Simulation summary

| Formula | Case | Theory | Remark | Result |
|---|---|---|---|---|
| near-interface oxygen vacancy in a-La2O3/a-SiO2 | 5.9 Å into the amorphous SiO2 from interface 1, total charge 0, reaction: Si-Si + HF → Si-F + H-Si | r2SCAN+rVV10 | one path at one site in one model; an end point may not be fully relaxed; not checked against measurements | energy of the initial state relative to the neutral site alone and HF in the gas -0.41 eV; energy of the transition state relative to the neutral site alone and HF in the gas 0.54 eV; energy of the final state relative to the neutral site alone and HF in the gas -2.25 eV |
| Rh(111) surface step N2H4(a) → NH2NH(a) + H(a) (1.9 MeCp/nm² preadsorbed) | in-plane cell area 1.57 nm² | optB88-vdW//rev-vdW-DF2 | the same calculation in rev-vdW-DF2 missed its lab check on clean surfaces' barriers; the clean surface's cell may differ in width | energy of the transition state less that on the clean surface, both relative to the gas 0.27 eV |
| gaseous PdF(hfac) | name: fluoro(hexafluoroacetylacetonato)palladium | binary-encounter-Bethe (BEB) theory on Hartree-Fock orbitals with an ωB97M-V threshold | not checked against measurements | total electron-impact ionization cross section at 100 eV 19.5 Å²; total electron-impact ionization cross section at 200 eV 18.0 Å²; total electron-impact ionization cross section at 500 eV 11.9 Å²; total electron-impact ionization cross section at 1000 eV 7.61 Å² |
| amorphous In-Ga-Zn oxide (In:Ga:Zn = 2:1:2) | O atom (bonded to 1 In, 1 Ga and 2 Zn; 3.73 Å from the defect) (the higher in shift of 2 such) at an O vacancy (charge +2; the missing O was bonded to 2 In and 1 Zn; nearest metals In at 1.7 Å, In at 2.4 Å, Zn at 2.8 Å, Ga at 3.1 Å and Zn at 3.5 Å) | DFT (r2SCAN) | not checked against measurements; a learned potential made the glass; without the cell's charged background, about 0.2 eV higher per unit of positive charge; with the core hole its sign may differ | initial-state O 1s binding-energy shift (relative to its element's mean in the defect-free film) 0.54 eV; initial-state O 1s binding-energy shift (relative to the same atom without the defect) 0.30 eV |